Relaxed structures from a DFT study of Se on Si's site next to interstitial N in Si (Fd-3m)

They can include metastable forms and reference structures, such as a clean host or a free molecule. Learned potentials proposed many of the starting structures, and made any amorphous part.

A periodic cell (NSeSi255, charge +1), relaxed in HSE06:
257
Lattice="-10.8781 10.8781 10.8781 10.8781 -10.8781 10.8781 10.8781 10.8781 -10.8781" pbc="T T T"
Si 12.232 9.506 -6.811
Si 9.511 12.233 -6.802
Si 13.589 8.135 -5.46
Si 10.871 10.864 -5.456
Si 5.466 5.436 -5.382
Si 10.872 5.433 -5.435
Si 8.159 8.152 -5.433
Si 5.439 10.871 -5.439
Si 8.15 13.596 -5.445
Si 4.081 4.077 -4.051
Si 12.233 6.794 -4.08
Si 9.518 9.516 -4.08
Si 6.798 12.236 -4.081
Si 4.084 14.958 -4.077
Si 6.82 6.803 -4.046
Si 4.072 9.568 -4.035
Si 5.442 2.715 -2.702
Si 2.72 5.437 -2.696
Si 8.172 5.438 -2.697
Si 13.596 5.437 -2.721
Si 5.433 8.163 -2.711
Si 10.877 8.157 -2.718
Si 2.714 10.908 -2.682
Si 8.157 10.876 -2.72
Si 5.443 13.599 -2.718
Si 2.72 16.318 -2.721
Si 4.078 1.356 -1.351
Si 20.39 1.362 -1.356
Si 6.802 4.08 -1.351
Si 12.234 4.079 -1.364
Si 14.951 6.796 -1.357
Si 6.796 9.524 -1.356
Si 1.362 14.962 -1.357
Si 1.354 4.078 -1.347
Si 17.656 4.073 -1.339
Si 4.08 6.804 -1.347
Si 9.528 6.801 -1.348
Si 1.361 9.527 -1.339
Si 4.085 12.258 -1.338
Si 1.357 20.386 -1.348
Si 5.437 -0.005 0.006
Si 21.751 -0.002 0.001
Si 2.716 2.717 0.007
Si 8.163 2.721 0.006
Si 13.599 2.721 -0.008
Si 19.031 2.717 0.007
Si -0.004 5.438 0.011
Si 5.441 5.441 0.007
Si 10.888 5.442 0.005
Si 16.306 5.441 0.01
Si 2.72 8.162 0.011
Si 8.16 8.163 0.001
Si -0.001 10.882 0.012
Si 5.441 10.883 0.007
Si 2.717 13.607 0.01
Si 5.437 16.314 -0.008
Si 2.716 19.026 0.005
Si 9.406 -1.249 1.349
Si 1.353 1.357 1.36
Si 6.768 1.39 1.354
Si 12.236 1.37 1.356
Si 17.673 1.352 1.363
Si -1.367 4.077 1.365
Si 4.064 4.094 1.36
Si 9.522 4.086 1.358
Si 14.952 4.077 1.361
Si 1.348 6.81 1.365
Si 6.8 6.805 1.36
Si 12.247 6.802 1.362
Si 4.08 9.525 1.365
Si 9.522 9.524 1.357
Si 1.358 12.244 1.367
Si 6.806 12.241 1.363
Si 4.081 14.962 1.362
Si 1.356 17.667 1.362
Se 10.798 -2.641 2.725
Si 2.712 -0.005 2.716
Si 13.592 -0.009 2.693
Si 19.031 -0.008 2.721
Si -0.006 2.717 2.72
Si 5.419 2.739 2.721
Si 10.883 2.731 2.717
Si 16.305 2.709 2.716
Si 8.162 5.445 2.716
Si 13.608 5.445 2.72
Si 2.707 5.45 2.721
Si -0.014 8.172 2.721
Si 5.441 8.164 2.72
Si 10.886 8.165 2.713
Si 2.721 10.886 2.722
Si 8.166 10.883 2.721
Si -0.006 13.599 2.724
Si 5.449 13.608 2.716
Si 2.713 16.306 2.72
Si -0.008 19.028 2.713
Si 8.098 0.06 2.757
Si 9.444 -4.086 4.149
Si 6.769 -1.357 4.08
Si 17.674 -1.376 4.078
Si 12.244 -1.286 4.149
Si 14.949 1.346 4.085
Si 4.069 1.361 4.07
Si 9.514 1.389 4.08
Si 1.352 4.081 4.075
Si 6.797 4.088 4.07
Si 12.254 4.083 4.071
Si 17.665 4.073 4.077
Si -1.368 6.803 4.078
Si 4.077 6.805 4.075
Si 9.53 6.804 4.067
Si 1.355 9.526 4.078
Si 6.803 9.525 4.076
Si -1.373 12.244 4.08
Si 4.085 12.249 4.077
Si 1.355 14.951 4.087
Si -1.363 17.671 4.081
Si 4.074 17.66 4.071
Si 15.006 -4.001 4.23
Si 5.421 0.001 5.435
Si 2.714 2.718 5.428
Si 8.157 2.737 5.435
Si 13.6 2.721 5.439
Si -5.434 5.44 5.445
Si -0.006 5.441 5.433
Si 5.44 5.444 5.428
Si 10.901 5.447 5.418
Si -2.724 8.165 5.438
Si 2.717 8.164 5.433
Si 8.172 8.164 5.422
Si -0.008 10.882 5.438
Si 5.439 10.886 5.433
Si -2.741 13.606 5.431
Si 2.718 13.592 5.445
Si 5.437 16.313 5.439
Si 10.839 -5.424 5.518
Si 8.122 -2.684 5.473
Si 13.581 -2.681 5.518
Si 10.842 0.036 5.473
Si 9.468 -6.792 6.843
Si 6.782 -4.088 6.815
Si 12.226 -4.068 6.848
Si 4.073 -1.394 6.767
Si 9.512 -1.355 6.826
Si 1.357 1.339 6.769
Si 6.806 1.352 6.776
Si 12.246 1.376 6.815
Si -1.367 4.079 6.787
Si 4.086 4.072 6.779
Si 9.552 4.085 6.767
Si -4.071 6.801 6.805
Si 1.365 6.792 6.788
Si 6.819 6.801 6.769
Si 12.242 6.803 6.798
Si -6.796 9.53 6.799
Si -1.359 9.517 6.799
Si 4.078 9.524 6.787
Si 9.52 9.518 6.799
Si -4.085 12.243 6.799
Si 1.357 12.229 6.805
Si 6.8 12.238 6.798
Si -1.372 14.954 6.799
Si 4.078 14.952 6.801
Si 2.71 -0.049 8.103
Si -0.01 2.693 8.114
Si 5.452 2.706 8.125
Si 2.729 5.429 8.138
Si 8.207 5.448 8.103
Si 0.007 8.151 8.149
Si 5.464 8.168 8.114
Si 10.873 -8.153 8.167
Si 8.128 -5.434 8.196
Si 5.429 -2.718 8.162
Si 10.867 -2.709 8.192
Si 8.149 0.008 8.168
Si 10.876 2.729 8.162
Si -2.707 5.442 8.169
Si -5.435 8.162 8.159
Si 10.879 8.159 8.16
Si -8.159 10.864 8.181
Si -2.72 10.877 8.154
Si 2.716 10.865 8.169
Si 8.16 10.879 8.158
Si -0.004 13.592 8.159
Si 5.437 13.593 8.16
Si 4.105 1.273 9.423
Si 6.885 4.053 9.423
Si 9.509 -4.081 9.539
Si 1.359 -1.361 9.515
Si 6.801 -1.368 9.522
Si -1.357 1.359 9.511
Si 9.526 1.357 9.522
Si 1.369 4.022 9.456
Si -4.071 4.08 9.519
Si -6.799 6.802 9.514
Si -1.321 6.79 9.529
Si 4.135 6.789 9.456
Si 9.519 6.799 9.515
Si -4.072 9.522 9.522
Si 1.368 9.479 9.529
Si 6.798 9.515 9.511
Si -1.364 12.229 9.522
Si 4.078 12.229 9.519
Si 2.741 2.6 10.743
Si 5.558 5.417 10.742
Si 0.028 5.373 10.847
Si 2.785 8.13 10.847
Si 2.72 -2.716 10.876
Si 8.154 -2.719 10.89
Si 0.003 0.007 10.877
Si 5.441 -0.009 10.87
Si -2.713 2.718 10.879
Si 8.166 2.717 10.87
Si 10.874 5.438 10.876
Si -2.712 8.139 10.881
Si 8.151 8.155 10.877
Si 0.019 10.87 10.881
Si 5.439 10.871 10.879
Si 4.147 4.01 11.931
Si 1.791 6.367 12.026
Si 6.792 -4.079 12.245
Si 4.08 -1.358 12.237
Si 9.501 -1.343 12.244
Si 1.384 1.363 12.223
Si 6.766 1.391 12.229
Si -1.338 4.07 12.237
Si 9.516 4.078 12.237
Si -4.09 6.8 12.234
Si 6.794 6.773 12.223
Si -6.806 9.514 12.236
Si 4.088 9.496 12.237
Si 9.512 9.514 12.235
N 2.997 5.161 12.458
Si 8.15 -5.441 13.6
Si 5.437 -2.714 13.602
Si 2.721 0.001 13.596
Si 8.133 0.024 13.592
Si 0.024 2.723 13.6
Si 5.376 2.782 13.559
Si -2.711 5.444 13.572
Si 8.156 5.437 13.596
Si 5.434 8.134 13.6
Si -5.451 8.152 13.595
Si 2.494 5.664 14.038
Si 4.065 1.385 14.944
Si 6.772 4.092 14.944
Si 4.085 -4.076 14.965
Si 1.364 -1.357 14.959
Si 6.791 -1.347 14.958
Si -1.344 1.362 14.956
Si -4.066 4.087 14.963
Si 1.281 4.03 15.108
Si 2.725 -2.715 16.321
Si 0.005 -0.001 16.323
Si 5.43 0.02 16.309
Si -2.713 2.719 16.317
Si 2.722 2.692 16.374
Si 1.355 1.338 17.71

A periodic cell (NSeSi255, charge +1), relaxed in DD-r2SCAN (8.5% exact exchange):
257
Lattice="-10.8755 10.8755 10.8755 10.8755 -10.8755 10.8755 10.8755 10.8755 -10.8755" pbc="T T T"
Si 12.23 9.502 -6.81
Si 9.51 12.229 -6.801
Si 13.587 8.132 -5.46
Si 10.87 10.86 -5.456
Si 5.465 5.434 -5.382
Si 8.158 8.149 -5.433
Si 5.439 10.867 -5.439
Si 8.149 13.592 -5.445
Si 4.081 4.075 -4.051
Si 12.231 6.791 -4.08
Si 9.517 9.513 -4.08
Si 6.798 12.232 -4.08
Si 4.084 14.954 -4.077
Si 6.819 6.8 -4.046
Si 4.072 9.564 -4.035
Si 5.442 2.714 -2.703
Si 2.721 5.435 -2.697
Si 8.171 5.436 -2.698
Si 13.594 5.435 -2.722
Si 5.433 8.16 -2.711
Si 10.875 8.154 -2.719
Si 2.715 10.904 -2.683
Si 8.156 10.873 -2.72
Si 5.443 13.594 -2.718
Si 2.721 16.313 -2.722
Si 4.078 1.355 -1.351
Si 20.386 1.36 -1.357
Si 6.801 4.079 -1.351
Si 12.232 4.077 -1.364
Si 14.949 6.794 -1.358
Si 6.796 9.521 -1.357
Si 1.363 14.958 -1.358
Si 1.355 4.076 -1.348
Si 17.653 4.071 -1.339
Si 4.08 6.801 -1.348
Si 9.526 6.798 -1.349
Si 1.361 9.524 -1.34
Si 4.085 12.254 -1.339
Si 1.358 20.381 -1.349
Si 5.436 -0.006 0.005
Si 2.717 2.716 0.006
Si 8.162 2.72 0.005
Si 13.597 2.719 -0.009
Si 19.027 2.715 0.007
Si -0.003 5.436 0.01
Si 5.44 5.439 0.006
Si 10.887 5.44 0.004
Si 16.304 5.439 0.009
Si 2.72 8.159 0.01
Si 8.159 8.16 0
Si 0 10.879 0.011
Si 5.441 10.88 0.006
Si 2.717 13.603 0.009
Si 5.437 16.31 -0.009
Si 2.716 19.02 0.004
Si 9.403 -1.247 1.344
Si 1.354 1.356 1.359
Si 6.767 1.389 1.352
Si 12.234 1.368 1.355
Si 17.669 1.35 1.361
Si -1.366 4.075 1.364
Si 4.064 4.092 1.359
Si 9.521 4.084 1.357
Si 14.949 4.075 1.36
Si 1.348 6.808 1.364
Si 6.8 6.802 1.359
Si 12.245 6.8 1.361
Si 4.081 9.522 1.364
Si 9.521 9.521 1.356
Si 1.359 12.24 1.366
Si 6.806 12.238 1.361
Si 4.081 14.958 1.36
Si 1.356 17.662 1.361
Se 10.793 -2.637 2.725
Si 2.713 -0.006 2.714
Si 13.59 -0.01 2.693
Si 19.027 -0.009 2.72
Si -0.005 2.715 2.718
Si 5.419 2.738 2.719
Si 10.882 2.729 2.716
Si 16.303 2.708 2.714
Si 2.708 5.448 2.72
Si 8.162 5.443 2.714
Si 13.606 5.442 2.718
Si -0.013 8.169 2.72
Si 5.441 8.161 2.718
Si 10.884 8.162 2.712
Si 2.722 10.882 2.721
Si 8.165 10.88 2.72
Si -0.005 13.594 2.722
Si 5.448 13.604 2.714
Si 2.714 16.301 2.718
Si -0.006 19.023 2.712
Si 8.097 0.059 2.754
Si 9.441 -4.088 4.149
Si 6.769 -1.357 4.077
Si 17.671 -1.377 4.076
Si 12.244 -1.285 4.149
Si 14.947 1.345 4.084
Si 4.07 1.359 4.068
Si 9.513 1.387 4.077
Si 1.353 4.079 4.073
Si 6.797 4.086 4.068
Si 12.252 4.081 4.069
Si 17.662 4.071 4.076
Si -1.367 6.8 4.076
Si 4.077 6.803 4.073
Si 9.529 6.801 4.065
Si 1.356 9.523 4.076
Si 6.802 9.522 4.074
Si -1.372 12.241 4.078
Si 4.085 12.245 4.076
Si 1.356 14.947 4.085
Si -1.362 17.666 4.079
Si 4.075 17.655 4.069
Si 15.003 -4.003 4.227
Si 5.422 0 5.433
Si 2.714 2.716 5.425
Si 8.156 2.734 5.433
Si 13.598 2.72 5.437
Si -5.432 5.438 5.442
Si -0.005 5.439 5.43
Si 5.44 5.442 5.425
Si 10.899 5.444 5.416
Si -2.723 8.162 5.435
Si 2.717 8.161 5.43
Si 8.171 8.162 5.42
Si -0.006 10.879 5.435
Si 5.439 10.882 5.431
Si -2.739 13.602 5.428
Si 2.718 13.588 5.442
Si -0.004 16.307 5.441
Si 5.436 16.309 5.437
Si 10.838 -5.423 5.515
Si 8.12 -2.685 5.471
Si 13.579 -2.682 5.515
Si 10.841 0.036 5.471
Si 9.467 -6.792 6.84
Si 6.781 -4.088 6.813
Si 12.224 -4.068 6.846
Si 4.073 -1.395 6.764
Si 9.511 -1.355 6.823
Si 1.358 1.338 6.766
Si 6.806 1.35 6.773
Si 12.244 1.375 6.813
Si -1.365 4.077 6.785
Si 4.086 4.07 6.776
Si 9.551 4.083 6.764
Si -4.069 6.798 6.803
Si 1.366 6.79 6.785
Si 6.818 6.798 6.766
Si 12.241 6.8 6.796
Si -6.793 9.526 6.796
Si -1.357 9.513 6.796
Si 4.079 9.521 6.785
Si 9.519 9.515 6.796
Si -4.083 12.239 6.797
Si 1.358 12.225 6.803
Si 6.799 12.234 6.795
Si -1.37 14.949 6.796
Si 4.078 14.947 6.799
Si 2.711 -0.05 8.1
Si -0.009 2.692 8.112
Si 5.452 2.704 8.121
Si 2.73 5.426 8.134
Si 8.206 5.445 8.1
Si 0.008 8.148 8.147
Si 5.464 8.165 8.112
Si 10.872 -8.153 8.165
Si 8.128 -5.434 8.193
Si 5.428 -2.719 8.16
Si 10.866 -2.709 8.19
Si 8.149 0.007 8.165
Si 10.875 2.728 8.16
Si -2.706 5.44 8.166
Si -5.433 8.159 8.155
Si 10.878 8.156 8.157
Si -8.156 10.86 8.178
Si -2.718 10.874 8.151
Si 2.716 10.862 8.166
Si 8.159 10.876 8.155
Si -0.003 13.589 8.155
Si 5.437 13.589 8.158
Si 4.105 1.272 9.42
Si 6.884 4.051 9.42
Si 9.508 -4.081 9.536
Si 1.36 -1.361 9.512
Si 6.8 -1.368 9.518
Si -1.355 1.358 9.508
Si 9.524 1.356 9.518
Si 1.37 4.02 9.452
Si -4.069 4.078 9.516
Si -6.796 6.799 9.512
Si -1.32 6.788 9.526
Si 4.136 6.786 9.452
Si 9.517 6.796 9.512
Si -4.07 9.519 9.519
Si 1.368 9.476 9.526
Si 6.798 9.511 9.508
Si -1.363 12.226 9.519
Si 4.078 12.225 9.516
Si 2.742 2.598 10.739
Si 5.558 5.414 10.739
Si 0.03 5.371 10.843
Si 2.785 8.126 10.843
Si 2.72 -2.716 10.873
Si 8.153 -2.719 10.886
Si 0.005 0.006 10.874
Si 5.441 -0.009 10.866
Si -2.711 2.717 10.876
Si 8.165 2.715 10.866
Si 10.872 5.436 10.873
Si -2.711 8.137 10.877
Si 8.15 8.151 10.874
Si 0.019 10.867 10.877
Si 5.439 10.867 10.876
Si 10.871 10.872 10.876
Si 4.149 4.007 11.927
Si 1.793 6.363 12.021
Si 6.791 -4.079 12.241
Si 4.08 -1.359 12.233
Si 9.5 -1.344 12.24
Si 1.386 1.363 12.219
Si 6.766 1.39 12.225
Si -1.336 4.069 12.234
Si 9.515 4.076 12.233
Si -4.088 6.797 12.231
Si 6.793 6.77 12.219
Si -6.803 9.511 12.233
Si 4.087 9.492 12.234
Si 9.51 9.51 12.231
N 2.998 5.158 12.452
Si 8.149 -5.441 13.596
Si 5.437 -2.715 13.598
Si 2.722 0.001 13.592
Si 8.133 0.023 13.588
Si 0.026 2.723 13.596
Si 5.376 2.78 13.555
Si -2.709 5.441 13.568
Si 8.155 5.434 13.592
Si -5.448 8.15 13.591
Si 5.433 8.13 13.596
Si 2.497 5.659 14.031
Si 4.065 1.384 14.94
Si 6.772 4.091 14.94
Si 4.085 -4.076 14.96
Si 1.365 -1.358 14.954
Si 6.791 -1.348 14.954
Si -1.342 1.361 14.951
Si -4.064 4.085 14.959
Si 1.283 4.029 15.102
Si 2.725 -2.715 16.316
Si 0.007 -0.002 16.318
Si 5.429 0.019 16.304
Si -2.711 2.717 16.312
Si 2.722 2.691 16.369
Si 1.356 1.337 17.705

A periodic cell (NSeSi255, charge +1), relaxed in r2SCAN:
257
Lattice="-10.8885 10.8885 10.8885 10.8885 -10.8885 10.8885 10.8885 10.8885 -10.8885" pbc="T T T"
Si 12.245 9.514 -6.818
Si 9.521 12.244 -6.809
Si 13.603 8.142 -5.466
Si 10.883 10.873 -5.462
Si 8.159 13.608 -5.451
Si 5.472 5.44 -5.388
Si 8.168 8.159 -5.44
Si 5.445 10.88 -5.445
Si 4.086 4.08 -4.056
Si 6.827 6.808 -4.051
Si 12.246 6.799 -4.085
Si 9.528 9.524 -4.084
Si 6.806 12.247 -4.085
Si 4.089 14.972 -4.082
Si 4.078 9.576 -4.039
Si 5.449 2.717 -2.706
Si 2.724 5.442 -2.7
Si 8.181 5.443 -2.701
Si 13.61 5.442 -2.725
Si 5.44 8.169 -2.714
Si 10.888 8.164 -2.722
Si 2.718 10.917 -2.686
Si 8.166 10.885 -2.724
Si 5.449 13.611 -2.721
Si 2.724 16.332 -2.725
Si 4.082 1.356 -1.353
Si 20.411 1.361 -1.358
Si 6.809 4.083 -1.353
Si 12.247 4.081 -1.366
Si 9.538 6.807 -1.35
Si 14.967 6.802 -1.359
Si 6.804 9.532 -1.358
Si 1.364 14.976 -1.359
Si 1.359 20.405 -1.35
Si 1.356 4.081 -1.349
Si 17.674 4.076 -1.341
Si 4.085 6.81 -1.349
Si 1.363 9.535 -1.341
Si 4.09 12.268 -1.341
Si 5.443 -0.006 0.005
Si 2.72 2.719 0.006
Si 8.171 2.723 0.005
Si 13.613 2.722 -0.009
Si 19.05 2.718 0.007
Si -0.003 5.443 0.01
Si 5.447 5.446 0.006
Si 10.9 5.446 0.004
Si 16.323 5.445 0.009
Si 2.723 8.169 0.01
Si 8.169 8.17 0
Si 0 10.892 0.011
Si 5.448 10.893 0.007
Si 2.721 13.619 0.009
Si 5.443 16.329 -0.009
Si 2.719 19.043 0.004
Si 9.413 -1.247 1.344
Si 1.355 1.358 1.361
Si 6.775 1.391 1.354
Si 12.249 1.37 1.357
Si 17.691 1.352 1.363
Si -1.367 4.08 1.366
Si 4.069 4.097 1.36
Si 9.532 4.088 1.359
Si 14.967 4.08 1.362
Si 1.35 6.816 1.365
Si 6.808 6.81 1.361
Si 12.26 6.808 1.362
Si 4.085 9.533 1.366
Si 9.532 9.533 1.357
Si 1.361 12.255 1.367
Si 6.814 12.252 1.363
Si 4.086 14.976 1.362
Si 1.358 17.683 1.362
Se 10.811 -2.645 2.722
Si 2.716 -0.006 2.717
Si 13.607 -0.01 2.696
Si 19.05 -0.009 2.723
Si -0.005 2.718 2.722
Si 5.425 2.741 2.722
Si 10.895 2.732 2.719
Si 16.323 2.711 2.717
Si 8.172 5.449 2.717
Si 13.623 5.449 2.721
Si 2.711 5.455 2.723
Si -0.013 8.179 2.723
Si 5.448 8.171 2.722
Si 10.898 8.172 2.715
Si 2.725 10.895 2.724
Si 8.175 10.893 2.723
Si -0.005 13.611 2.726
Si 5.455 13.62 2.717
Si 2.717 16.32 2.721
Si -0.006 19.045 2.715
Si 8.107 0.059 2.757
Si 6.777 -1.359 4.082
Si 17.692 -1.379 4.081
Si 14.965 1.347 4.089
Si 4.075 1.361 4.073
Si 9.525 1.389 4.082
Si 1.355 4.083 4.078
Si 6.805 4.091 4.073
Si 12.267 4.086 4.074
Si 17.684 4.076 4.081
Si -1.368 6.808 4.081
Si 4.082 6.811 4.078
Si 9.541 6.809 4.07
Si 1.357 9.534 4.081
Si 6.811 9.533 4.079
Si -1.373 12.255 4.083
Si 4.09 12.259 4.081
Si 1.358 14.964 4.089
Si -1.364 17.687 4.084
Si 4.08 17.676 4.074
Si 9.452 -4.095 4.155
Si 15.021 -4.007 4.233
Si 12.261 -1.286 4.155
Si 5.428 0 5.439
Si 2.717 2.719 5.432
Si 8.166 2.738 5.439
Si 13.615 2.723 5.444
Si -5.438 5.444 5.449
Si -0.005 5.445 5.437
Si 5.447 5.448 5.432
Si 10.912 5.451 5.422
Si -2.726 8.172 5.442
Si 2.72 8.171 5.437
Si 8.181 8.171 5.426
Si -0.006 10.892 5.442
Si 5.446 10.895 5.437
Si -2.742 13.618 5.435
Si 2.721 13.604 5.449
Si -0.004 16.326 5.447
Si 5.443 16.328 5.444
Si 10.85 -5.43 5.523
Si 8.13 -2.689 5.477
Si 13.596 -2.684 5.523
Si 10.855 0.035 5.477
Si 9.478 -6.8 6.849
Si 6.789 -4.093 6.821
Si 4.078 -1.397 6.772
Si 9.523 -1.357 6.831
Si 1.36 1.339 6.774
Si 6.814 1.352 6.782
Si 12.259 1.376 6.821
Si -1.367 4.082 6.793
Si 4.091 4.075 6.784
Si 9.562 4.088 6.772
Si -4.074 6.806 6.811
Si 1.368 6.798 6.793
Si 6.827 6.806 6.774
Si 12.255 6.808 6.804
Si -6.802 9.538 6.804
Si -1.359 9.525 6.804
Si 4.083 9.533 6.793
Si 9.53 9.526 6.804
Si 1.359 12.24 6.811
Si 6.807 12.248 6.803
Si -4.088 12.254 6.805
Si -1.372 14.967 6.804
Si 4.083 14.965 6.807
Si 12.239 -4.073 6.854
Si 2.714 -0.05 8.11
Si -0.009 2.695 8.121
Si 5.458 2.708 8.131
Si 2.733 5.433 8.144
Si 8.216 5.451 8.11
Si 5.471 8.175 8.121
Si 10.885 -8.163 8.175
Si 8.137 -5.441 8.203
Si 5.435 -2.722 8.169
Si 10.878 -2.713 8.199
Si 8.159 0.007 8.175
Si 10.888 2.731 8.169
Si -2.709 5.446 8.176
Si -5.439 8.169 8.165
Si 0.008 8.158 8.156
Si 10.891 8.166 8.166
Si -8.166 10.873 8.188
Si -2.721 10.887 8.161
Si 2.72 10.875 8.176
Si 8.169 10.888 8.165
Si -0.003 13.605 8.165
Si 5.444 13.605 8.168
Si 4.11 1.273 9.431
Si 6.892 4.055 9.431
Si 9.519 -4.086 9.547
Si 1.361 -1.363 9.523
Si 6.808 -1.37 9.53
Si -1.357 1.36 9.52
Si 9.536 1.357 9.53
Si 1.372 4.025 9.464
Si -4.074 4.083 9.528
Si -6.804 6.807 9.523
Si -1.322 6.796 9.538
Si 4.14 6.794 9.464
Si 9.529 6.804 9.523
Si -4.076 9.531 9.53
Si 1.37 9.487 9.538
Si 6.806 9.523 9.52
Si -1.365 12.241 9.53
Si 4.083 12.24 9.528
Si 2.745 2.601 10.752
Si 5.564 5.421 10.752
Si 2.724 -2.72 10.886
Si 8.162 -2.722 10.899
Si 0.005 0.006 10.887
Si 5.447 -0.009 10.879
Si -2.714 2.72 10.888
Si 8.175 2.718 10.879
Si 0.029 5.378 10.856
Si 10.885 5.442 10.886
Si -2.715 8.147 10.889
Si 2.788 8.136 10.856
Si 8.159 8.161 10.887
Si 0.019 10.881 10.889
Si 5.445 10.88 10.888
Si 10.884 10.885 10.889
Si 4.154 4.011 11.941
Si 1.794 6.372 12.035
Si 4.085 -1.361 12.247
Si 1.388 1.364 12.234
Si 6.774 1.392 12.24
Si -1.338 4.074 12.248
Si 9.526 4.081 12.247
Si -4.092 6.806 12.245
Si 6.801 6.778 12.234
Si -6.811 9.522 12.247
Si 4.092 9.503 12.248
Si 9.522 9.522 12.246
Si 6.799 -4.083 12.256
Si 9.511 -1.345 12.254
N 3.002 5.164 12.468
Si 8.159 -5.447 13.612
Si 5.444 -2.718 13.614
Si 2.725 0.001 13.609
Si 8.142 0.023 13.604
Si 0.026 2.726 13.612
Si 5.382 2.783 13.571
Si -2.713 5.447 13.585
Si 8.165 5.441 13.608
Si 5.44 8.14 13.612
Si -5.455 8.159 13.607
Si 2.499 5.667 14.051
Si 4.09 -4.08 14.978
Si 1.367 -1.359 14.972
Si 6.799 -1.349 14.972
Si -1.344 1.362 14.969
Si 4.07 1.386 14.958
Si -4.069 4.089 14.977
Si 6.78 4.096 14.958
Si 1.284 4.033 15.122
Si 2.728 -2.718 16.336
Si 0.007 -0.002 16.337
Si 5.436 0.019 16.323
Si -2.715 2.72 16.332
Si 2.725 2.693 16.389
Si 1.358 1.338 17.726
